Computed values

With LDA, we obtain for Ni4As3Bi (100) [Imm2] (5.5 Å film) (remark: doubtful: it includes the strain energy of another functional's geometry) a surface energy σ of 1.2 J m-2.